Calculated properties

r2SCAN on HSE06 geometries gives a carbon–silicon divacancy in 4H-silicon carbide (4H polytype, charge +1, spin 3/2, on the hexagonal site of C and the hexagonal site of Si, about C3v symmetry, nucleus: C with 4 Si at 1.88 to 1.89 Å, 2.91 Å from the atom with the most spin, mean of 3 alike) (remark: a state with opposed spins is lower; not HSE06's ground state) a net spin on the atom (in its Voronoi cell) of 0.044 electrons.